Task: estimate the HSE06 on r²SCAN geometries result for an O atom (bonded to 1 Ga and 3 Zn; 2.94 Å from the defect) at interstitial H (charge +1; as a hydroxyl; nearest metals Zn at 2.4 Å, Zn at 2.5 Å, Ga at 2.6 Å, In at 2.8 Å and Zn at 2.8 Å) in amorphous InGaZnO4 (cooled at 270 K/ps) (remark: such values missed their lab check; a learned potential made the glass; includes a lasting rearrangement of the glass).
Answer: C_Q(¹⁷O) -3.67 MHz